According to BLYP, MoV$_2$TaCN$_3$ (#156) (+2.4% biaxial strain in the (0001) plane) (remark: doubtful: it includes the strain energy of another functional's geometry) has a strain energy of -9.146 meV per atom.
At the LDA level, Co$_6$MoTa (#123) (+4.5% biaxial strain in the (001) plane) shows a calculated E$_g$ of 0.0 eV.
According to LAK, Mn3IrN (Pm-3m) (+0.5% biaxial strain in the (001) plane) (remark: doubtful) has a N(E) within ~0.2 eV of E$_F$ of 1.274 states/eV per atom.
At the PBEsol level, HgCdSSe (#160) (-4.5% biaxial strain in the (0001) plane, other dimensions held) shows a calculated E$_g$ of 0.0 eV.